Nb3Co2Cu (P-3m1, #164)
functional: DFT-HSE06
theoretical band gap: 0.00 eV

LiIn2SbTe2 (I-4m2, #119), biaxial ε∥ = +0.75%, (110) plane
functional: DFT-HSE06
remark: without LO-TO splitting
maximum zone-center phonon frequency (no LO-TO splitting): 305 cm-1

InBNAs (R3m, #160)
functional: DFT-r2SCAN
average volume per atom: 14.9 A^3/atom

HfS (I41md), -3% biaxial strain in the (001) plane, other dimensions held
functional: DFT-PBEsol
remark: without LO-TO splitting
maximum zone-center phonon frequency (no LO-TO splitting): 385 cm-1